| formula | space group | case | functional | remark | result | expt. |
|---|---|---|---|---|---|---|
| Au$_{2}$Ag$_{2}$SnSb | I4mm | - | GGA-PBEsol | - | bulk modulus 102 GPa | - |
| TaC | Cmcm | - | HSE | - | density of states within about 0.2 eV of the Fermi level 0.213 states/eV per atom; mean Fermi velocity 8.938 10⁵ m/s | - |
| Cu2HgSiSTeSe2 | Cm | - | DFT-LDA | doubtful: it includes the strain energy of another functional's geometry | formation energy -0.25 eV/atom | - |
| Zr$_{3}$C$_{2}$ | P$\bar{3}$m1 | +1.5% biaxial (11$\bar{2}$0) strain at constant perpendicular cell length | GGA-PBEsol | - | density of states within about 0.2 eV of the Fermi level 0.485 states/eV per atom; energy relative to the unstrained cell 7.250 meV/atom; mean in-plane stress, positive in tension 4.876 GPa | - |
| ordered Ga$_{0.75}$Al$_{0.25}$P$_{0.25}$As$_{0.75}$ | Pmm2 | uniaxial [010] strain of +1.5%, laterally clamped | r²SCAN | doubtful | static dielectric constant 12.4 | - |
| SrZnO$_{2}$ | R$\bar{3}$m | - | vdW-DF | - | mean electron effective mass 0.51 m_e | - |
| Li$_{2}$ScBS$_{4}$ | I$\bar{4}$ | in the unit cell of Li$_{2}$AlBS$_{4}$ | HSE | - | calculated band gap 3.45 eV | - |
| In$_{2}$GaNSb$_{2}$ | P3m1 | - | GGA-PBEsol | - | density of states within about 0.2 eV of the Fermi level 0.234 states/eV per atom; shear modulus (Hill average) 21.25 GPa; Young's modulus (Hill average) 56.57 GPa; elastic constant C11 81.31 GPa; elastic constant C12 40.07 GPa; elastic constant C13 37.96 GPa | - |
| Sc$_{3}$PTe$_{2}$ | I4/mmm | - | HSE | - | lowest optical phonon at the zone centre (negative if imaginary) 58.18 cm⁻¹ | - |
| Y$_{3}$CuSnS$_{7}$ | P6$_{3}$ | - | GGA-PBEsol | - | formation energy -1.51 eV/atom | - |
| SrMgZn$_{2}$Ge$_{2}$ | P$\bar{3}$m1 | - | GGA-PBEsol | - | calculated band gap 0.00 eV | - |
| Y2Rh3Ge | R-3m | - | PET-OMat-S (machine-learned potential) | - | formation energy -0.89 eV/atom | - |
| Sr$_{2}$RuGa | R3m | pressurized to 4.5 GPa | PET-OMAD-S (machine-learned potential) | - | lowest optical phonon at the zone centre (negative if imaginary) 94.55 cm⁻¹ | - |
| V$_{3}$TaN | Pm$\bar{3}$m | - | HISS+SOC | - | volume 12.6 Å³/atom | - |
| Ti$_{3}$Zn$_{2}$In | Cmmm | - | r²SCAN | - | net magnetic moment 0.50 μB/atom | - |
| Y2H2Te3Se | Pm | - | DFT-LDA | doubtful: it includes the strain energy of another functional's geometry | formation energy -0.87 eV/atom | - |
| BaCdOSe | P6$_{3}$mc | biaxially strained by +0.75% in the (0001) plane | r²SCAN+D4 | without LO-TO splitting | highest zone-center phonon frequency 513 cm-1 | - |
| Ni2CuAl | I4/mmm | -0.5% biaxial strain in the (001) plane | HSE | without LO-TO splitting | highest zone-center phonon frequency 318 cm-1 | - |
| TaNbMn | Imma | - | PET-OMat-S (machine-learned potential) | - | shear modulus (Hill average) 73.16 GPa; Young's modulus (Hill average) 195.8 GPa; Poisson's ratio (Hill average) 0.338; longitudinal speed of sound in a polycrystal 5.151 km/s; transverse speed of sound in a polycrystal 2.547 km/s; elastic Debye temperature 336.8 K | - |
| ordered ZnSnP$_{0.5}$As$_{1.5}$ | C2 | - | HSE | - | density 5.221 g/cm³; mean distance to the nearest neighbour 2.464 Å; lattice constant a 13.04 Å; lattice constant b 5.837 Å; lattice constant c 5.823 Å; β of the conventional cell 116.4 ° | - |
| Sr2SH2 | P-3m1 | - | r²SCAN | - | volume 21.2 Å³/atom | - |
| SrPt2Au3 | P6/mmm | - | GGA-PBEsol | without LO-TO splitting | highest zone-center phonon frequency 199 cm-1 | - |
| FrKI2 | R-3m | -3% biaxial strain in the (0001) plane | PET-MAD-S 1.6 (machine-learned potential) | - | volume 51.9 Å³/atom | - |
| β-MoB$_{2}$ | R$\bar{3}$m | - | r²SCAN | - | lattice constant a 3.012 Å; lattice constant c 20.88 Å; density 7.137 g/cm³; mean distance to the nearest neighbour 1.933 Å; shortest distance from B to its first shell of neighbours 1.740 Å; longest distance from B to its first shell of neighbours 1.847 Å | a = 3.015, c = 20.971 Å, density 7.12 g/cm³ (rhomb) |
| Sc3Ag2Al | P-3m1 | - | GGA-PBEsol | - | phonon-limited resistivity at 300 K 50.2 μΩ cm | - |
| half-Heusler ScPtSb | F$\bar{4}$3m | - | GGA-PBEsol | - | lowest optical phonon at the zone centre (negative if imaginary) 157.9 cm⁻¹; mean lattice thermal conductivity at 300 K 13.18 W/(m K); mean lattice thermal conductivity at 300 K with a single isotope of each element 13.27 W/(m K) | - |
| InGa5P6 | P3m1 | - | GGA-PBEsol | - | elastic constant C13 36.52 GPa; elastic constant C33 179.4 GPa; elastic constant C44 38.19 GPa; Poisson's ratio (Hill average) 0.254; Vickers hardness (empirical estimate) 7.127 GPa; longitudinal speed of sound in a polycrystal 5.779 km/s | - |
| Sr2LiSi | Amm2 | - | MACE-MPA-0 (machine-learned potential) | doubtful: it relaxed to a cell whose proportions differ from the given one's by over 8% | bulk modulus 29 GPa | - |
| RbBrCl$_{2}$ | R$\bar{3}$m | - | GGA-PBEsol | - | lattice constant a 5.954 Å; lattice constant c 11.59 Å; density 3.307 g/cm³; mean distance to the nearest neighbour 2.643 Å | - |
| ZnInGaSe3Te | P1 | - | GGA-PBEsol | - | bulk modulus 35 GPa | - |
| Ga$_{4}$N$_{3}$As | P3m1 | +3% strain applied along the [1$\bar{1}$00] axis | GFN1-xTB (tight binding) | without LO-TO splitting | highest zone-center phonon frequency 460 cm-1 | - |
| BeCd$_{2}$ZnS$_{4}$ | R3m | +1.2% strain applied along the [11$\bar{2}$0] axis | r²SCAN | - | lowest optical phonon at the zone centre (negative if imaginary) 32.13 cm⁻¹; mean electronic relative permittivity 5.379; long-wavelength refractive index (mean over directions) 2.319 | - |